DFT results

## cubic Mn3Ga (Fm-3m)
MACE-MPA-0 (machine-learned potential) results
volume per atom: 12.4 Å^3/atom